## Co [P6₃/mmc, #194], unsupported nanowire of diameter 0.58 nm with its axis along [0001], made, 10 atoms per unit cell
r2SCAN on rescaled PBEsol geometries results
remark: this method missed its lab check on elements' work functions
electron work function: 4.48 eV

## amorphous InGaZnO₄ quenched at 3 K/ps, O atom (neighbours Zn at 1.92 Å (which has 4 O), Zn at 1.94 Å (4 O), Zn at 2.12 Å (4 O), In at 2.12 Å (5 O)), quenched structure 4, no defects
r2SCAN ΔSCF results
remark: not checked against measurements; a learned potential made the glass
O 1s core-level binding energy shift relative to the O average in the defect-free film: 0.19 eV